Calculated properties

Compound  Space group  Case  measured  Functional  Remark  Result
caustic soda  Pbcm  Li substitutional on Na, 1 out of 8  -  PBE0@PBE  -  theoretical widest gap near the Fermi level 6.112 eV; theoretical gap between filled and empty levels 6.112 eV
fcc cobalt metal  -  (110) surface plane, 6.1 Å thick  bulk Co (A1, Fm-3m): band gap 0 eV (metallic, no gap)  GGA-PBEsol  -  theoretical band gap 0.00 eV
vanadium(IV) selenide  P-3m1  As substitutional on Se, biaxial ε<sub>∥</sub> = +1.5% on (0001), doping level 1/16  -  PBE+D3(BJ)  doubtful  net spin moment of the cell 0.150 μB
MgAg<sub>2</sub>  C2/m  -  -  GGA-PBE  -  density of states within about 0.4 eV of the Fermi level 0.306 states/eV per atom
Ga<sub>3</sub>NSb<sub>2</sub>  I-4m2  (100) surface plane, 7.8 Å thick  -  GGA-PBEsol  -  density of states within about 0.2 eV of the Fermi level 0.170 states/eV per atom
AsPTe<sub>3</sub>  -  neutral Te monovacancy (next to 3 P) in a sheet, calculated in a cell of 30 atoms  -  GGA-PBE  doubtful: the k-mesh, or the interpolation on it, may be too coarse  mean outward shift of the defect site's first shell of neighbours 0.114 Å; largest shift of a host atom 0.251 Å
zircon (ZrSiO<sub>4</sub>)  -  (110) surface plane, 4.6 Å thick  -  DFT-LDA  -  mean distance to the nearest neighbour 1.722 Å; distance between the film's outermost nuclei 4.194 Å; shortest distance between two atoms 1.637 Å
zirconium  -  (0001)-oriented film, film thickness ~8 Å  -  revPBE  -  density of states within about 0.2 eV of the Fermi level 1.337 states/eV per atom
CuPt-ordered InGaP<sub>2</sub>  R3m  (11-20) surface plane, 8.0 Å thick  -  PBEsol+D3(BJ)  -  electron affinity 4.08 eV
MnNiAl2  P4/mmm  (110) surface, 5.9 Å film  -  GGA-PBE  -  work function 4.82 eV
YAlSi  Cmcm  -  -  GGA-PBEsol  -  formation energy -0.69 eV/atom
wurtzite gallium(III) phosphide  P6<sub>3</sub>mc  neutral interstitial P, 36-atom simulation cell, Ga-rich chemical potentials  -  MACE-MPA-0 (machine-learned potential)  -  formation energy 3.42 eV
Cu<sub>3</sub>In<sub>2</sub>AlO<sub>6</sub>  -  (100)-oriented film, ca. 14 Å thick, in the ordered crystal's own setting  -  GGA-PBEsol  -  electron affinity 5.55 eV
Pt<sub>2</sub>Si<sub>3</sub>  P6<sub>3</sub>/mmc  (0001) surface plane, 6.0 Å thick  -  GGA-PBE  -  mean distance to the nearest neighbour 2.423 Å; distance between the film's outermost nuclei 4.039 Å; shortest distance between two atoms 2.364 Å
NbMo  I41/amd  -  -  DFT-LDA  -  density of states within about 0.2 eV of the Fermi level 0.601 states/eV per atom
ZrTi<sub>2</sub>N<sub>3</sub>  Immm  (010) surface plane, 8.7 Å thick  -  GGA-PBEsol  -  mean distance to the nearest neighbour 2.078 Å; distance between the film's outermost nuclei 6.583 Å; shortest distance between two atoms 2.008 Å